First-principles data

[scalar-relativistic r2SCAN] free pair of neutral chlorine and bromine atoms, lowest electronic state found, the interaction energy over the bare nuclei's repulsion (remark: not checked against measurements): screening function (1.8 Å apart) = -0.000131, screening function (2 Å apart) = -0.000517
[DFT-r2SCAN] monoclinic ZrO2 (P21/c), Mg on Zr's site, charge -2, atom: O with 2 Zr at 2.00 to 2.09 Å and 1 Mg at 2.08 Å, 2.1 Å from the defect: Bader charge of O (ground state) = -1.32 e, change in the Bader charge of O (from the perfect crystal) = -0.02 e
[RPBE ΔSCF on r2SCAN+rVV10 geometries] bare Ir(111), I atom (bonded to 3 Ir of the surface; one of 2 alike) of reacted TiI4 (split into I2Ti (on Ir) and 2 × I (on Ir)), coverage 0.98 per nm² (remark: its lab check passed, but had no case like this; other products may be lower): core-level I 3d5/2 binding energy (from the Fermi level, calibrated to one measured line) = 619.82 eV
[rev-vdW-DF2//r2SCAN+rVV10] (OH + H)/Si0.5Ge0.5(100) (one Si–OH and one Ge–H per dimer, alternate sides of the row), etch step (*Ge)2(*GeH)Si(OH) + HF(g) + HF(g) → (*Ge)2(*GeH)SiF + HF(g) + H2O(g) (HF replacing OH, with a second HF as the proton's relay), at the Si that starts bonded to O at 1.66, Ge at 2.39, Ge at 2.39 and Ge at 2.46 Å, whose 1.66 Å bond breaks, 1.22 nm² cell (remark: r2SCAN+rVV10 missed its lab check on barriers; one random arrangement of the alloy): activation barrier (from the adsorbed state) = 0.74 eV, transition-state energy (relative to the separated reactants) = -0.42 eV, reverse barrier (from the adsorbed products) = 0.79 eV, overall barrier (largest rise from any state to a later one, desorption included) = 0.86 eV
[rev-vdW-DF2] H–Si(111) (one H on each surface Si), ordered monolayer of the alkyne C12H5F17 (Si-H* + R-C≡CH → Si-CH=CHR*, R = 1H,1H,2H,2H-perfluorodecyl), 2.23 molecules per nm², 2 per cell (remark: this kind of calculation missed its lab check; such changes were mostly too negative): change in work function on coating (the step in the vacuum level, with no band bending) = -0.23 eV
[DFT-r2SCAN] low quartz (silica), Si-site Ge paired with an O interstitial (Ge_Si–O_i), charge 0: Bader charge of O (one atom 3.9 Å from the defect's centre) = -1.63 e
[rev-vdW-DF2] adlayer of MoCp on Si-terminated hexagonal MoSi2(10-11), 1.78 nm² cell (remark: not checked against measurements; the surface itself rearranges; at best metastable in rev-vdW-DF2; may be far too high, as forms that rebuild the surface were set aside): mean formation energy per adsorbate (5.6 per nm², against Mo(s), CH4(g) and H2(g)) = 5.91 eV
[LAK on r2SCAN geometries] In-Ga-Zn oxide (amorphous, 10:1:1 metal atomic ratio), O atom (bonded to 2 In and 2 Zn; 3.44 Å from the defect) at an O vacancy holding two H (charge 0; as two H on metals; the missing O was bonded to 3 In and 1 Zn; nearest metals In at 2.1 Å, In at 2.2 Å, Zn at 2.3 Å, In at 3.1 Å and In at 3.2 Å) (remark: such values missed their lab check; a learned potential made the glass): quadrupole coupling C_Q of ¹⁷O = 2.06 MHz
[PBEsol + Landauer transport] Al-terminated θ-CuAl2(110) / 7 atomic planes of N-terminated rock-salt TiN(111) / Al-terminated θ-CuAl2(110) junction, listed from the bottom up, matched at 7:19:7 surface cells, strained by up to 1.8%, each crystal's close-packed rows turned from the last one's by 10° then 10° (remark: the same calculation in r2SCAN missed its lab check on sharp joins of pure metals; an idealized interface; may not be converged; a layer is distorted or partly rebuilt; a lower structure may exist): specific resistance = 5.53 fΩ m², mean electron reflection probability = 83.7 %, Landauer conductance per area = 0.1514 ×10¹⁵ S/m²
[DFT-r2SCAN] aluminum (Fm-3m), under a constant hydrostatic tension of 2 GPa, in tension along [111], other stresses relaxed, stress and strain counted from the hydrostatic state (remark: past the first instability in r2SCAN): distance between the Al-Al neighbours that the load stretches most (at 17.5% tensile strain) = 3.159 Å, distance between the Al-Al neighbours that the load stretches most (at 20% tensile strain) = 3.207 Å, distance between the Al-Al neighbours that the load stretches most (at 22.5% tensile strain) = 3.257 Å, distance between the Al-Al neighbours that the load stretches most (at 25% tensile strain) = 3.306 Å, distance between the Al-Al neighbours that the load stretches most (at 27.5% tensile strain) = 3.356 Å
[PBE0-D3(BJ)//ωB97X-D3(BJ)] gas-phase ion-pair formation e⁻ + CF3C≡CF → CF3CC⁺ (rearranged) + F⁻ + e⁻, parent molecule: tetrafluoropropyne (remark: not checked against measurements): thermochemical threshold energy at 0 K = 12.49 eV
[r2SCAN+rVV10 on rescaled r2SCAN geometries] divanadium nitride (P-31m), H_i migration (remark: not checked against measurements; reaching this path from the most stable site may cost more): migration barrier for diffusion within the (001) plane (without zero-point energy) = 0.70 eV, migration barrier for diffusion within the (001) plane (with zero-point energy from r2SCAN) = 0.75 eV
[DFT-HSE06] one N atom replacing one O atom in amorphous In-Ga-Zn oxide (In:Ga:Zn atomic ratio 3:1:2), at an O site originally bonded to Ga at 1.88 Å, Zn at 1.98 Å, In at 2.11 Å, In at 2.27 Å, Fermi level at the conduction band minimum, against ½N2 and ½O2 (remark: a learned potential made the glass; not checked against measurements, and a related check on crystals missed; one site in one model; may include the glass's own relaxation): formation energy (charge +1) = 5.25 eV, formation energy (charge -1) = 3.44 eV
[DFT-HSE06] monoclinic HfO2 (P21/c), interstitial C, net spin 1 μB at charge +1 and 0 μB at charge 0 (remark: the host also self-traps holes; from an extrapolated curve; such barriers missed their lab check, and real ones can be far lower): classical capture barrier from the configuration-coordinate curves (hole capture at charge 0) = 1.25 eV
[PBEsol (partly with r2SCAN force constants) + T-matrix and Boltzmann transport] 4H-silicon carbide, Si-site P (P_Si), 4H polytype, quasi-cubic (k) Si site, charge +1, no free-carrier scattering, 1e20 defects/cm³, averaged over directions (remark: the same calculation in r2SCAN missed its lab check on dopants that give free carriers): lattice thermal conductivity at 300 K (with only the defect's mass change) = 421 W/(m K)
[DFT-r2SCAN] InGaZnO4 (amorphous, quench rate = 3 K/ps), O atom (bonded to 2 Ga and 1 Zn; 3.00 Å from the defect) at an O vacancy (charge +2; the missing O was bonded to 1 In and 2 Ga; nearest metals Ga at 2.4 Å, Zn at 2.7 Å, Ga at 2.7 Å, In at 2.8 Å and Zn at 2.8 Å) (remark: such values missed their lab check; a learned potential made the glass): quadrupole coupling C_Q of ¹⁷O = 5.27 MHz, field-gradient asymmetry η = 0.80
[CCSD(T)//ωB97X-D3(BJ)] vapor-phase oxidative addition (OA) step RhCl(PF3)2 + H2O → RhH(OH)Cl(PF3)2 (remark: the same calculation in ωB97M-V missed its lab check on activation energies; its basis overbinds saddles with such heavy atoms, so the barrier is probably too low): activation enthalpy at 298 K (from separated reactants, singlet path) = 65.2 kJ/mol
[RPBE//rev-vdW-DF2] the reaction Ru(C2H5)Cp(CO)2(g) + 7 NH3(g) → Ru(s) + 7 HCN(g) + 2 CO(g) + 12 H2(g) (remark: this method missed its lab check, putting depositions too far uphill): electronic reaction energy = 15.74 eV, reaction free energy with each gas at 1 bar (200 °C) = 4.55 eV, reaction free energy with each gas at 1 bar (300 °C) = 2.82 eV, reaction free energy with each gas at 1 bar (400 °C) = 1.06 eV
[DFT-r2SCAN] amorphous In-Ga-Zn oxide (In:Ga:Zn = 1:4:1), O atom (bonded to 3 Ga; to 4 Ga without the defect; 2.64 Å from the defect) at an O vacancy holding two H (charge +2; as one H on metal and a hydroxyl; the missing O was bonded to 3 Ga; nearest metals Ga at 1.8 Å, Ga at 2.4 Å, Ga at 2.8 Å, Ga at 2.9 Å and Ga at 3.1 Å) (remark: not checked against measurements; a learned potential made the glass; without the cell's charged background, about 0.2 eV higher per unit of positive charge; with the core hole its sign may differ): initial-state O 1s binding-energy shift (relative to its element's mean in the defect-free film) = 0.72 eV, initial-state O 1s binding-energy shift (relative to the same atom without the defect) = 0.31 eV
[harmonic transition-state theory on rev-vdW-DF2] C–H bond scission in adsorbed ethylcyclopentadienyl to give cyclo[C(CH2CH2)CHCHCHCH]* + H* on Mo(110) (remark: this method missed its lab check on barriers): log10 of the forward rate constant in s⁻¹ (200 °C) = 6.9, log10 of the forward rate constant in s⁻¹ (300 °C) = 7.8, log10 of the forward rate constant in s⁻¹ (400 °C) = 8.5, log10 of the backward rate constant in s⁻¹ (300 °C, per site at unit coverages) = 2.8
[r2SCAN with half a core hole] amorphous In-Zn oxide (In:Zn = 1:3), O atom (neighbours Zn at 1.95 Å (which has 4 O), Zn at 2.13 Å (4 O), In at 2.18 Å (5 O), In at 2.30 Å (6 O); 2.21 Å from the defect) at an O vacancy (charge +2; the missing O was bonded to 1 In and 4 Zn; nearest metals Zn at 2.0 Å, Zn at 2.0 Å, In at 2.3 Å, Zn at 2.8 Å and Zn at 2.9 Å), 1 eV broadening, energy scale calibrated to ZnO's measured peak (remark: such values missed their lab check; a learned potential made the glass): onset of the O K-edge absorption (where the cross-section reaches 0.25 Mb) = 531.44 eV, centroid of the O K-edge absorption (over 528 to 548 eV) = 538.29 eV, peak energy of the O K-edge absorption (1st of 4 peaks) = 533.7 eV, peak energy of the O K-edge absorption (2nd of 4 peaks) = 535.6 eV, peak energy of the O K-edge absorption (3rd of 4 peaks) = 540.0 eV, peak energy of the O K-edge absorption (4th of 4 peaks) = 546.0 eV
[r2SCAN+rVV10 on rescaled rev-vdW-DF2 geometries] Sn in place of one Si atom 3.2 Å below the Si-terminated Mo3Si(110) surface (remark: the same calculation in rev-vdW-DF2 missed its lab check on pure metals): substitution energy (Sn taken from solid α-Sn, Si returned to solid Si) = 1.74 eV
[ωB97M-V//ωB97X-D3(BJ)] gas-phase dissociative ionization e⁻ + Ru(dmpd)2 → Ru(dmpd)⁺ + dmpd + 2 e⁻, dmpd: 2,4-dimethylpentadienyl (remark: not checked against measurements): thermochemical threshold energy at 0 K = 10.32 eV
[PBE0-D3(BJ) on r2SCAN+rVV10 geometries] amorphous-phase Ta2O5, reaction Ta-O + H2O → Ta-OH + H-O of one molecule with one Ta-O bond, at one 2.07 Å bond picked as typical, with the attacked Ta bonded to 6 O, and the leaving O to 3 Ta at angles of 106° and 106° to the bond (remark: the same calculation in r2SCAN+rVV10 missed its lab check on reaction energies; a learned potential made the glass; other bonds change too; the search is unsure in glasses with a metal; the attacked bond doesn't fully break): reaction energy (from the free gas and the empty glass, negative if favourable) = 0.47 eV
[DFT (LDA)] SrTiO3 in the perovskite structure with 1 Ga and 1 F substituting for Ti and O, respectively, per 4 f.u., lowest arrangement found, stress-free, space group Pm, pseudocubic axes a ≤ b ≤ c, single domain at 0 K and fixed strain (remark: the same calculation in r2SCAN+rVV10 missed its lab check; the cell is polar, so this may be a frozen ferroelectric's response; omits the quantum motion that keeps real SrTiO3 non-polar): permittivity between fields of ±1 MV/cm (along a) = 64.7, polarization induced by 1 MV/cm (along a, in the stiffer sense) = 5.54 μC/cm², energy density stored at 1 MV/cm (along a, in the stiffer sense) = 2.69 J/cm³, polarization induced by 1 MV/cm (along a, in the softer sense) = 5.73 μC/cm², energy density stored at 1 MV/cm (along a, in the softer sense) = 2.81 J/cm³
[r2SCAN+rVV10] amorphous Al2O3 film surface with an areal OH density of 7.2/nm², reaction [C4H7O2]* + MoCl5 → Cl* + [C4H7O2]MoCl4* at a full inhibitor layer of butanoic acid (bound by nPrCOOH + OH* → C4H7O2* + H2O; 4.5 per nm²), less one molecule per cell,, 1.11 nm² cell (remark: not checked against measurements; one patch of a glass that a learned potential made; the reference layer relaxed to a lower form; the slab has a lower form): reaction energy (from the separated reactants to the adsorbed products) = -0.02 eV
[HISS] a Si dangling bond (backed by two Si and one O) with added F near the interface of Al2O3 on Si(001), 0.6 Å into the Si from interface 2, the lower (001) face of Si against Al2O3 (remark: one site in one model; the site was built around H, so may be tight; a lower structure may be missing; not checked against measurements): binding energy (positive if bound) relative to a free F atom (charge 0 before and after) = 6.19 eV, binding energy (positive if bound) relative to a free F atom (Fermi level at the VBM of Si) = 5.78 eV, binding energy (positive if bound) relative to a free F atom (Fermi level at mid-gap of Si) = 6.19 eV, binding energy (positive if bound) relative to a free F atom (Fermi level at the CBM of Si) = 5.56 eV
[ωB97M-V//ωB97X-D3(BJ)] gaseous S, name: sulfur atom (remark: not checked against measurements): adiabatic ionization energy = 10.38 eV
[B3LYP-D4/C-PCM] second intermediate in the aqueous cleavage of the Si-Si bond of Si(GeH3)(SiH3)(OH)-SiH3 (a cluster model of SiGe) by HF2⁻, 3 further explicit waters, etchant at 1 mol/L, associative path; at this point: with the bond broken and a new group on the center: Si-Si distance (bond to the leaving group) = 4.018 Å, Si-F distance (new bond) = 1.651 Å, angle between the new bond and the bond to the leaving group = 178 degrees
[r2SCAN+rVV10] wz-GaN:Mg,Ti with 8.33% Mg and 8.33% Ti as percentages of all cation sites, (0001) film at -2% biaxial strain, one quasi-random Ga40Mg4Ti4N48 cell: mean Born effective charge of Ga (perpendicular to c) = 2.64 e, mean Born effective charge of Ga (along c) = 2.80 e, mean Born effective charge of Mg (perpendicular to c) = 1.86 e, mean Born effective charge of Mg (along c) = 2.10 e, mean Born effective charge of Ti (perpendicular to c) = 3.52 e, mean Born effective charge of Ti (along c) = 3.79 e
[DFT-r2SCAN] GaAs (F-43m), ordered alloy with P on 1 of 4 As sites, neutral Ga4As3P cell of symmetry P-43m, in shear on (111) along [11-2], other stresses relaxed: volume change (at 1.4% shear strain) = 0.0 %, volume change (at 3.5% shear strain) = -0.1 %, volume change (at 7% shear strain) = -0.1 %, volume change (at 10.5% shear strain) = -0.2 %, volume change (at 14% shear strain) = -0.3 %, volume change (at 17.5% shear strain) = -0.6 %
[scalar-relativistic PBE0] free pair of neutral helium and tantalum atoms, lowest electronic state found, spin-unrestricted (remark: unlike r2SCAN's): net number of unpaired spins (0.8 Å apart) = 1, net number of unpaired spins (1.6 Å apart) = 3, net number of unpaired spins (1.8 Å apart) = 3